Computed values

Task: estimate the HSEsol+SOC result for the (101) face of TiTa₄Nb₅ (P4/mmm) (9.6 Å thick) (remark: doubtful: it includes the strain energy of another functional's geometry).
Answer: surface energy 2.63 J/m2